Calculated properties

formula & space group & system & theory & remark & substitution energy [eV] \\
\hline
CaYPd5Si2 & P4/mmm, No. 123 & substitutional lanthanum on the yttrium site, 1/4 substitution & r2SCAN & - & 0.23 \\
Mo3VS3Se5 & P3m1, No. 156 & substitutional titanium on the molybdenum site (site 1 of 3), 1/9 substitution & r2SCAN & doubtful: it includes the strain energy of another functional's geometry & -0.52 \\
SnGe3Si6 & I-4m2, No. 119 & substitutional indium on the silicon site (next to 2 Ge and 2 Si), 1/30 substitution & SCAN+rVV10 & doubtful: it includes the strain energy of another functional's geometry & 0.76 \\
Ga2GeO5 & Pnnm & Sn substituting for Ga (6-fold site), 1 in 8 & HSE06 & doubtful: it includes the strain energy of another functional's geometry & 2.85 \\
V6IrNi & Pm-3, No. 200 & substitutional gold on the iridium site, 1/4 substitution & GAM & - & 2.26 \\
Sc4SbTe3 & C2/m, No. 12 & substitutional selenium on the tellurium site (site 1 of 2), 1/18 substitution & MS-B86bl & - & -0.55 \\
Cs2Cu2ZrTe4 & C222 & Sc substituting for Zr, 1 in 4 & r2SCAN+SOC & doubtful: it includes the strain energy of another functional's geometry & 0.25 \\
rhombohedral Al4C3 & R-3m, No. 166 & substitutional sulfur on the carbon site (6-fold site), 1/21 substitution & PBEsol & - & 0.78 \\